Computed values

* AgF<sub>6</sub>Ir (I-4m2, no. 119): DFT-r2SCAN average volume per atom 15.0 A^3/atom
* Ir<sub>3</sub>Ru<sub>3</sub>V<sub>2</sub> (Pm, no. 6): DFT-r2SCAN average volume per atom 13.6 A^3/atom